Compound & Space group & Case & Method & Remark & Result \\
\hline
diamond cubic Si & Fd-3m & Al on Si's site next to interstitial Ni, charge 0, spin 1/2, about Cs symmetry, nucleus: Ni with 5 Si at 2.31 to 2.38 Å and 1 Al at 2.36 Å, part of the defect and with the most spin & DD-PBE0 on HSE06 geometries & transition-metal guests' couplings missed their lab check; much of the isotropic part may be the PAW potential's error; the orbital term is left out, and may be large & isotropic ⁶¹Ni hyperfine coupling a 38.1 MHz \\
monoclinic Hf$_{0.5}$Zr$_{0.5}$O$_2$ of space group P21/c doped with Al (12.5% of cation sites) and Si (6.25% of cation sites), compensated by vacancies on 3.12% of O sites & - & stress-free, Hf$_{13}$Zr$_{13}$Al$_4$Si$_2$O$_{62}$ SQS supercell, one configuration & DFT-PBEsol & not checked against measurements & mean optical permittivity 4.73 \\
bare cubic TaN(100) & - & recoil ejection of N from the surface, PKA: outermost N with 5 N–Ta bonds to the surface, E$_{PKA}$ = 7.99 eV, direction: outward normal, cell: 0.77 nm², temperature: 0 K, one trajectory & r²SCAN molecular dynamics & - & gain in potential energy (at 5.21 fs) 0.69 eV; gain in potential energy (at 10.87 fs) 2.44 eV; gain in potential energy (at 16.46 fs) 4.35 eV; gain in potential energy (at 25.55 fs) 6.16 eV; gain in potential energy (at 38.98 fs) 7.00 eV; gain in potential energy (at 55.73 fs) 7.24 eV \\
wurtzite beryllia & - & Ga at the Be position, atoms exchanged with reservoirs of the pure elements & DFT-HSE06 & not checked against measurements & formation energy with Fermi level in mid gap 4.43 eV; most stable charge with Fermi level in mid gap 1 e; formation energy with Fermi level at valence band top (charge +1) -0.35 eV; formation energy with Fermi level at valence band top (charge -1) 13.65 eV; formation energy with Fermi level at valence band top (charge -3) 31.04 eV \\
amorphous HfO2 with 6.7 OH per nm² & - & reaction [C5H9O2]* + Hf(NMe2)4 → NMe2* + [C5H9O2]Hf(NMe2)3* (Hf(NMe2)4 = tetrakis(dimethylamido)hafnium) at a full inhibitor layer of pivalic acid (bound by tBuCOOH + OH* → C5H9O2* + H2O; 3.3 per nm²), 1.19 nm² cell, gas at 10 Pa & transition-state theory on r²SCAN+rVV10 & not checked against measurements; a chelated product may be lower; a higher saddle may lie on the way; a product has no bond to the surface, and might desorb; an unconfirmed saddle; one patch of a glass that a learned potential made; the product can fall back, so it assumes a further step that takes 1 s; with estimated vibrations & log10 of the net rate per site in s⁻¹, ignoring competing reactions (150 °C) -26.5; log10 of the net rate per site in s⁻¹, ignoring competing reactions (250 °C) -25.4; log10 of the net rate per site in s⁻¹, ignoring competing reactions (350 °C) -24.7 \\
cubic nickel monoaluminide & Pm$\bar{3}$m & C interstitial migration & r²SCAN+rVV10 + harmonic transition-state theory on rescaled r²SCAN geometries and vibrations & not checked against measurements & log10 of the diffusivity in m²/s (100 °C) -12.0; log10 of the diffusivity in m²/s (400 °C) -9.6; log10 of the diffusivity in m²/s (800 °C) -8.5; activation energy of diffusion (Arrhenius slope at 400 °C) 0.39 eV; log10 of the diffusion prefactor D0 in m²/s (400 °C) -6.7 \\
wurtzite Al$_{0.67}$Sc$_{0.33}$N alloyed with Ti at 4.17% of the metal sites and C at 4.17% of the non-metal sites & - & single-domain, fully relaxed Al$_{30}$Sc$_{16}$Ti$_2$C$_2$N$_{46}$ supercell, one special quasi-random structure & DFT (LDA) & not checked against measurements & elastic constant C11 307 GPa; elastic constant C12 164 GPa; elastic constant C13 141 GPa; elastic constant C33 175 GPa; elastic constant C44 106 GPa \\
a-Al$_2$O$_3$ (7.2 OH/nm²) & - & trimethylgallium adsorbed on a full inhibitor layer of aniline (bound by aniline + OH* → C6H6N* + H2O; 4.5 per nm²), supercell area of 1.11 nm² & transition-state theory on ωB97M-V//r²SCAN+rVV10 & not checked against measurements; one patch of a glass that a learned potential made; the slab has a lower form; with estimated vibrations & log10 of the rate constant of molecular desorption in s⁻¹ (150 °C) 12.0; log10 of the rate constant of molecular desorption in s⁻¹ (250 °C) 12.8 \\
reaction O2* → 2 O* on Ir(111) precovered with 1.9 (MeCp) per nm² & - & A = 1.61 nm² & harmonic transition-state theory on RPBE//rev-vdW-DF2 & any barrier to entering the layer is left out & log10 of the reaction probability per collision from the gas (300 °C, if the layer doesn't block it) 0.0 \\
the gas-phase dissociative ionization e⁻ + SnEt4 → SnEt3 + C2H5⁺ + 2 e⁻ & - & - & r²SCAN-D4//ωB97X-D3(BJ) & not checked against measurements & thermochemical threshold energy at 0 K 10.71 eV \\
cubic cobalt monosilicide & P2$_1$3 & C atoms randomly occupying interstitial sites, 6.2 for every 100 atomic sites of the perfect crystal & r²SCAN on PBEsol geometries & the interstitials may not be on their most stable site; a cell changed shape, which a film might not allow; not fully relaxed & density of states at the Fermi level 0.33 states/(eV atom) \\
gas-phase negative ion formation via e⁻ + SnH$_3$I → SnH$_2$I⁻ + H & - & - & PBE0-D3(BJ)//ωB97X-D3(BJ) & not checked against measurements & thermochemical threshold energy at 0 K 0.35 eV \\